Within r²SCAN, TiSr₂SiO₆ (P1̄) (NM calculation) is found to have a formation energy from the elements of -3.24 eV atom⁻¹. HfIn₂GeTe₆ (P3) was studied in r2SCAN+rVV10, where its ρ equals 6.41 g/cm^3, its energy relative to competing phases equals 23 meV per atom and its cohesion energy equals 3.61 eV atom⁻¹. Within r²SCAN, IrCuO₂ (C2/m) is found to have a net magnetization of 0.03 μ_B/atom. Within r²SCAN, Ni₄FeAsTe₂ (Pc) is found to have a ρ of 7.34 g/cm^3, an energy relative to competing phases of 69 meV per atom, a cohesion energy of 3.98 eV atom⁻¹ and a density of states at the Fermi level of 0.58 per eV per atom. Fr4MnCl6 (P4/m) was studied in r2SCAN+U+rVV10, where its maximum on-site magnetic moment equals 4.38 μ_B, its spontaneous magnetization equals 0.00 T and its magnetic energy difference ΔE = E_other − EFM (lowest-energy other order) equals -19 meV per magnetic atom. C₂₈H₃₀O₂N₈Se₈S₄ (P1̄) was studied in G0W0@r2SCAN, where its calculated difference between the direct and fundamental G0W0 band gaps without excitonic effects equals 0.13 eV. Within HSE06, Be2SiON2 (Pmc21) is found to have a calculated smallest valence-to-conduction band separation at the same k-point of 7.39 eV. Within r2SCAN+rVV10, SnGd₂O₄ (C2/c) is found to have a ρ of 7.37 g/cm^3, an energy relative to competing phases of 34 meV per atom and a cohesion energy of 6.47 eV atom⁻¹. Within r2SCAN+U fit to orders, Monte Carlo, VO (Pmmn) (transition: Néel) is found to have an antiferromagnetic ordering temperature T_N by total-energy mapping of 730 K. In the lab, FeF3 (hexagonal) shows a density of 3.52 g/cm³. FeF₃ (P222₁) was studied in r2SCAN+U, where its ρ equals 4.25 g/cm^3 and its energy relative to competing phases equals 123 meV per atom. the BeNiW (210) surface (Pnma) (NM calculation) was studied in r²SCAN, where its workfunction equals 4.92 eV. CrNb₄C₄ (I4/m) was studied in r²SCAN, where its net magnetization equals 0.00 μ_B/atom. Within r2SCAN+rVV10, RuTeSe₅ (P1̄) (NM calculation) is found to have an atomic volume of 23.6 A^3/atom. Within r2SCAN+rVV10, ScNbF7 (P42/mnm) (remark: the magnetic order is undecided) is found to have a maximum on-site magnetic moment of 0.50 μ_B, a spontaneous magnetization of 0.05 T and a magnetic energy difference ΔE = E_other − EFM (lowest-energy other order) of -3 meV per magnetic atom. Mn₂BeLi₅N₃S (Pc) was studied in r²SCAN, where its K0 equals 74 GPa. The (114) surface of Mn5Co2Al (P4/nmm) was studied in r²SCAN, where its γ_surf equals 2.14 J/m2.